## HfF4 (100), reaction Hf(py)* + pyridine(g) → Hf(py)2* (py = pyridine) at a top Hf atom (originally bonded to 6 F), 1.52 nm² cell
ωB97M-V//r2SCAN+rVV10 results
remark: not checked against measurements; a state may be metastable
reaction energy of the ligand's uptake: -1.10 eV

## bare (010) face of beta-phase Ga2O3, reaction Ga* + CH3OH(g) → Ga(OCH3)* + H* (on O) at a top Ga atom (originally bonded to 3 O), 1.37 nm² cell
ωB97M-V//r2SCAN+rVV10 results
remark: not checked against measurements; the surface is metastable, as it has a lower form
reaction energy of the ligand's uptake: -2.86 eV

## fluorinated monoclinic ZrO2(-111), with 18.0 F per nm², reaction ZrCl2* + F* + SiCl4(g) → ZrCl3* + SiFCl3(g) at a top Zr atom (originally bonded to already come out onto the surface, 6.4 Å from its site, and has 6 F), in a rebuilt form of the surface, 1.33 nm² cell
HSE06-D3(BJ)//r2SCAN+rVV10 results
remark: not checked against measurements; the surface has many rebuilt forms, and lower ones may exist; the surface is metastable, as it has a lower form
reaction energy of the ligand's uptake: -0.29 eV

## α-AlF3(01-12) with one added AlF3 unit, reaction Al* + F* + SiBr4(g) → AlBr* + SiFBr3(g) at the added Al atom (originally bonded to 5 F), 1.92 nm² cell
HSE06-D3(BJ)//r2SCAN+rVV10 results
remark: not checked against measurements
reaction energy of the ligand's uptake: -0.17 eV